According to r2SCAN, interstitial O in amorphous In-Ga-O with an In/Ga atomic ratio of 2/1 (at a site where it rests at charge 0 as a peroxide ion, with O bonded to Ga at 2.02 Å, Ga at 2.02 Å, In at 2.30 Å, and O bonded to In at 2.20 Å, In at 2.21 Å) (remark: a learned potential made the glass; not checked against measurements, and a related check on crystals missed; a single hole may be bound too weakly; one site in one model) has an effective correlation energy U of -0.50 eV. At the r2SCAN level, interstitial O in amorphous In-Ga-O with an In/Ga atomic ratio of 1/2 (peroxide site, bond lengths at q = 0: O(1)–Ga 1.95 Å, O(1)–In 2.36 Å, O(2)–Ga 1.91 Å, O(2)–In 2.17 Å) (remark: a learned potential made the glass; not checked against measurements, and a related check on crystals missed; a single hole may be bound too weakly; one site in one model; includes a lasting rearrangement of the glass) shows an effective correlation energy U of 0.10 eV. At the HISS level, N_O in amorphous In-Zn oxide (In:Zn = 1:5) (O site originally coordinated by four Zn atoms at 1.94, 1.96, 1.96 and 2.03 Å) (remark: a learned potential made the glass; not checked against measurements, and a related check on crystals missed; a single hole may be bound too weakly; one site in one model) shows an effective correlation energy U of -0.07 eV. According to HISS, an O vacancy near the SiO$_2$/4H-SiC(1$\bar{1}$00) interface (2.6 Å deep in the a-SiO$_2$ layer measured from interface 2, bonded to 2 Si) (remark: one site in one model; the same calculation in HSE06 missed its lab check) has a Hubbard U of the defect level, U_eff, with q = +1 as the middle charge state of -0.74 eV. According to HSE06, a near-interface Ge dangling bond with three Ge back-bonds at GeO$_2$/Ge(001) (in the germanium, 1.5 Å away from interface 2) (remark: one site in one model; this method failed its lab check on Si and SiC) has a Hubbard U of the defect level, U_eff, with q = 0 as the middle charge state of 0.52 eV. According to TASK, O vacancy in the vicinity of the a-InGaZnO$_4$/a-HfO$_2$ interface (2.4 Å from interface 1 in a-InGaZnO$_4$, coordinated by 1 Ga, 2 In and 1 Zn) (remark: one site in one model; includes a wider rearrangement of the stack; not converged with the cell's size; a lower structure may be missing; the same calculation in HSE06 missed its lab check) has a Hubbard U of the defect level, U_eff, with q = +1 as the middle charge state of -1.08 eV. According to HSE06 (relaxed in HSE06), O_i in a-In-Ga-Zn-O (In:Ga:Zn = 5:1:3) (site relaxing to a peroxide at q = 0, with O–Ga = 1.87 Å and O–In = 2.20 Å on one O, O–Zn = 1.98 and 2.07 Å on the other) (remark: a learned potential made the glass; not checked against measurements, and a related check on crystals missed; one site in one model) has an effective correlation energy U of -0.45 eV. At the HISS level, Ga_Hf defect near the interface between amorphous HfO$_2$ and the amorphous InGaZn$_4$O$_7$ beneath it (3.8 Å deep in the a-HfO$_2$ layer measured from interface 1, bonded to 7 O) (remark: one site in one model; includes a wider rearrangement of the stack; not converged with the cell's size; its depth differs with its charge; the same calculation in HSE06 missed its lab check) shows a Hubbard U of the defect level, U_eff, with q = 0 as the middle charge state of -0.96 eV. According to HSE06 (relaxed in HSE06), interstitial O in amorphous In-Ga-O with an In/Ga atomic ratio of 1/1 (at a site where it rests at charge 0 as a peroxide ion, with O bonded to Ga at 1.93 Å, and O bonded to Ga at 1.87 Å, Ga at 1.91 Å) (remark: a learned potential made the glass; not checked against measurements, and a related check on crystals missed; one site in one model) has an effective correlation energy U of -0.36 eV. At the HSE06 level, N_O in amorphous In-Zn oxide (In:Zn = 1:3) (oxygen position formerly bound to three indium atoms at 2.08, 2.11 and 2.35 Å and one zinc atom at 2.15 Å) (remark: a learned potential made the glass; not checked against measurements, and a related check on crystals missed; a single hole may be bound too weakly; one site in one model) shows an effective correlation energy U of -0.78 eV. According to DD-PBE0, interstitial O in amorphous Ga-Zn-O with an Ga/Zn atomic ratio of 2/1 (at a site where it rests at charge 0 as a peroxide ion, with O bonded to Zn at 1.94 Å, Ga at 2.20 Å, and O bonded to Ga at 1.90 Å, Zn at 2.00 Å) (remark: a learned potential made the glass; not checked against measurements, and a related check on crystals missed; a single hole may be bound too weakly; one site in one model) has an effective correlation energy U of -0.87 eV. At the HISS level, molecular O$_2$ trapped interstitially in an amorphous In/Ga/Zn oxide, In:Ga:Zn = 1:1:4 (adjacent to a void, where the 0 charge state is a spin-triplet O$_2$ molecule with one O coordinated to Zn at 2.44 Å and the other to no cation) (remark: a learned potential made the glass; not checked against measurements, and a related check on crystals missed; one site in one model) shows an effective correlation energy U of 0.72 eV.